Computed values

BaAg₂SiTe₄ (space group I222) by r²SCAN (remark: without LO-TO splitting) -> highest zone-center phonon frequency 351 cm-1